formula & space group & case & theory & formation enthalpy [eV per atom] \\
\hline
intermetallic LaYNi$_2$Au & Pmma, #51 & 2/2 superlattice & r2SCAN meta-GGA & -0.6 \\